## HfO glass (atomic ratio Hf:O = 33.3:66.7), Pb at the Hf position (Pb_Hf), mean over sites
HSE06 results
remark: this method missed its lab check; a learned potential made the glass
vertical charge transition level above the VBM, charge +1 to 0: 2.48 eV
vertical charge transition level below the CBM, charge +1 to 0: 3.18 eV
vertical charge transition level above the VBM, charge 0 to -1: 4.45 eV
vertical charge transition level below the CBM, charge 0 to -1: 1.21 eV
vertical charge transition level above the VBM, charge -1 to 0: 1.43 eV
vertical charge transition level below the CBM, charge -1 to 0: 4.22 eV